Calculated properties

Fe5Co4Pd in P4/m, -0.8% uniaxial strain along [110] by PET-OMat-S (machine-learned potential) → elastic strain energy 0.165 meV/atom, uniaxial stress σ (positive in tension) -0.523 GPa